## α-cristobalite SiO$_2$(101) surface with 4.9 single silanol groups per nm², band of the O-H stretch of OH bonded to Si (2 modes per cell) at the reacting site before the step O-H* + GaMe3 → O-GaMe2* + CH4, 1.6 nm² supercell
rev-vdW-DF2 results
remark: not checked against measurements
integrated IR absorption intensity per cell, polarised along the surface normal: 6.0 km/mol

## wurtzite AlN [P6$_3$mc], mercury atom occupying an aluminum lattice site (Hg$_{\mathrm{Al}}$), charge -1, atom: Al with 4 N at 1.83 to 1.91 Å, 3.1 Å from the defect
HSE06 ΔSCF on r2SCAN geometries results
remark: such values missed their lab check, which had only other elements
Al 2p binding energy shift with respect to the pristine bulk: -0.66 eV

## (0001) surface of β-Si$_3$N$_4$ bearing 6.0 NH$_2$ and 6.0 NH per square nanometer, band of the bend of NH bonded to two Si (3 modes per cell) at the reacting site before the step N-H* + Hf(OMe)4 → N-Hf(OMe)3* + MeOH, 1.5 nm² supercell
r2SCAN+rVV10 results
remark: such values missed their lab check in r2SCAN+rVV10
mean harmonic wavenumber weighted by IR intensity: 1214 cm-1
harmonic wavenumber ν̃ of the deuterated analogue (D instead of H): 1023 cm-1

## amorphous phase of In-Ga-Zn-O with 1:1:4 cation stoichiometry, Ga atom (bonded to 4 O; 3.86 Å from the defect) at an O vacancy holding one H (charge -1; as H on metal; the missing O was bonded to 1 In and 3 Zn; nearest metals Zn at 1.6 Å, Zn at 1.8 Å, In at 2.0 Å, Zn at 2.1 Å and Zn at 3.5 Å)
r2SCAN results
remark: such values missed their lab check; a learned potential made the glass; it may ionize in a larger cell; metals trap two of the electrons, and in HSE06 such forms are almost never as stable as charge +1
nuclear quadrupole coupling constant C_Q of ⁷¹Ga: -15.4 MHz
EFG asymmetry parameter η: 0.76

## a-InGaZnO$_4$ model prepared by cooling at 3 K/ps, O atom (bonded to 2 In and 1 Ga; 2.72 Å from the defect) at an O vacancy (charge 0; the missing O was bonded to 1 Ga and 2 Zn; nearest metals Ga at 1.4 Å, Zn at 1.8 Å, Zn at 1.9 Å, Ga at 2.9 Å and Ga at 3.0 Å)
r2SCAN results
remark: not checked against measurements; a learned potential made the glass; with the core hole its sign may differ
ΔE$_B$(O 1s, initial state) with respect to the pristine-film O average: -0.12 eV
O 1s binding energy shift without final-state effects, relative to the same atom in the absence of the defect: -0.10 eV

## the gas-phase ion-pair formation e⁻ + CoCl2(NHMe2) → CoCl2⁻ + HNMe2⁺ + e⁻
B2GP-PLYP-D3(BJ)//ωB97X-D3(BJ) results
remark: not checked against measurements; spin-contaminated
thermochemical threshold E$_{th}$(0 K): 6.83 eV

## amorphous phase of In-Ga-Zn-O with 1:1:2 cation stoichiometry, O atom (bonded to 2 In, 1 Ga and 1 Zn; 3.23 Å from the defect) at interstitial H (charge -1; as a hydroxyl; nearest metals Ga at 2.5 Å, In at 2.7 Å, Ga at 2.8 Å, In at 3.0 Å and Zn at 3.1 Å)
LAK on r2SCAN geometries results
remark: such values missed their lab check; a learned potential made the glass; the structure isn't a minimum in HSE06; metals trap two of the electrons, and in HSE06 such forms are almost never as stable as charge +1; includes a lasting rearrangement of the glass
¹⁷O C_Q: 0.96 MHz

## reaction Ru(dmbd)(CO)3(g) + 2 CH3CH(CH3)OH(g) → Ru(s) + 2 CH3C(CH3)O(g) + 2 CH3CCH(g) + 3 HCHO(g), dmbd: 2,3-dimethylbutadiene
CCSD(T) with measured sublimation enthalpies results
ΔH(298 K) of reaction: 6.56 eV

## clean Ru(0001) slab versus a β-Si$_3$N$_4$(0001) slab with mixed termination (6.0 OH + 6.0 NH per nm²), initial uptake of bis(ethylcyclopentadienyl)ruthenium after the inhibitor acetic acid (100 Pa; a layer with a one-molecule gap in each cell wherever it stays), P$_{prec}$ = 10 Pa
transition-state theory on optB88-vdW//r2SCAN+rVV10 (no better than guessing on published processes) results
remark: r2SCAN+rVV10 missed its lab check on sticking probabilities; first steps on ideal surfaces, not a film's selectivity; the slab has a lower form; this approach missed its lab check on selectivity; uptake on Ru(0001) is rough
log10 of the uptake rate ratio, Ru(0001) versus hydroxyl-terminated Si$_3$N$_4$, 150 °C: 9.9
log10 of the uptake rate ratio, Ru(0001) versus hydroxyl-terminated Si$_3$N$_4$, 250 °C: 6.7
log10 of the uptake rate ratio, Ru(0001) versus hydroxyl-terminated Si$_3$N$_4$, 350 °C: 4.6

## O vacancy near the Al$_2$O$_3$/cation-terminated In$_{0.5}$Ga$_{0.5}$As(001) interface, 2.0 Å into the amorphous Al2O3 from interface 1, the upper cation-terminated (001) face of In0.5Ga0.5As against Al2O3, total charge +1, reaction: H in the O vacancy → the vacancy + H on a nearby anion
r2SCAN results
remark: one path at one site in one model; the reactants have a lower arrangement; the products have a lower arrangement; only H's modes are counted; not checked against measurements
vibrational zero-point term in the forward activation barrier for ¹H: -0.061 eV
ZPE correction to E$_a$,fwd with D in place of H: -0.043 eV
ZPE correction to the reverse activation energy (H): -0.145 eV
zero-point contribution to the barrier of the back reaction with deuterium: -0.102 eV
ΔZPE of reaction for H: 0.084 eV
change in reaction energy due to zero-point energy, deuterated: 0.059 eV

## a free-standing (101) film of 10 cation layers cut from tetragonal (P42/nmc) ZrO2, indexed on a 3.6 × 3.6 × 5.2 Å cell, bare
one-shot HSE06 on r2SCAN+rVV10 orbitals and geometries results
remark: not checked against measurements; the k-mesh can miss a band edge
energy from the valence band maximum to the vacuum level (average of both surfaces): 7.89 eV
electron affinity E$_{vac}$ − E$_C$ (avg. of both sides): 2.46 eV
theoretical band-gap energy (counting any surface states): 5.44 eV

## HO$_2$⁻-mediated Ge–Ge bond oxidation of the Ge model cluster GeH$_2$(GeH$_3$)–GeH$_3$ in water, concerted oxidation with 3 additional explicit waters, etchant concentration 1 mol L⁻¹
ωB97M-V/SMD//B3LYP-D4 results
remark: this method missed its lab check; probably too high, as this functional overestimates saddles with a long O-O bond; ωB97M-V's barriers for Ge and SiGe are far above those from measured etch rates
gas-phase ΔE$_{el}$ part of the activation Gibbs energy at 25 °C: 3.1 kJ/mol
implicit-solvent correction to the activation free energy at 25 °C: 64.6 kJ/mol
ZPE contribution to ΔG‡ at 25 °C: 2.6 kJ/mol
thermal enthalpy correction to ΔG‡ (excluding ZPE) at 25 °C: 1.8 kJ/mol
entropic contribution (−TΔS‡) to the Gibbs free energy of activation at 25 °C: 48.6 kJ/mol

## Si(100)-(2×1), with one H on each dimer atom, etch step F2(g) → 2 F (together on a further Si), with the surface's Si-Si and Si-H parted (the first reaction of F2 near the Si-Si dimer bond of (*Si)2(*SiH)SiF), 1.18 nm² cell
HSE06-D3(BJ)//r2SCAN+rVV10 results
remark: r2SCAN+rVV10 missed its lab check on barriers; another bond may react more easily; other bonds change too; the saddle may be that of another motion
activation energy of the reverse reaction: 7.29 eV

## the gas-phase ion-pair formation e⁻ + In(O)H → InH⁺ + O⁻ + e⁻
PBE0-D3(BJ)//ωB97X-D3(BJ) results
remark: not checked against measurements
thermochemical threshold E$_{th}$(0 K): 9.80 eV

## AlMo$_3$ [Pm-3n], oxygen at an interstitial site (O$_{\mathrm{i}}$), energetically preferred site, O with 1 Al and 3 Mo neighbors
r2SCAN results
remark: rough, from a coarse k-mesh
trace of the relaxation volume tensor: 10.7 Å3

## bcc Mo, substitutional rhodium (Rh$_{\mathrm{Mo}}$)
RPBE results
remark: the same calculation in PBEsol missed its lab check
trace of the relaxation volume tensor: -1.4 Å3
dE_f/dε for biaxial strain in the (110) plane, tension positive: 24 meV/%
strain coefficient of the formation energy for uniaxial stress along [100], tension positive: 11 meV/%